r2SCAN gives one impact of a neutral 50 eV Ar atom on α-quartz SiO2(0001) with 9.7 geminal silanol groups/nm², dosed with 5.6 HF/nm² (θ = 0°, aim point 0.1 Å from the topmost Si atom, impact parameters 0.63 Å to O at 3.1 Å above the top and 0.63 Å to H at 2.6 Å above the top, T = 0 K) (remark: not checked against measurements; a longer run might end differently; one trajectory, not a mean) an E_final − E_initial (relaxed slab + outgoing species at rest vs. untouched slab + free projectile) of 1.95 eV.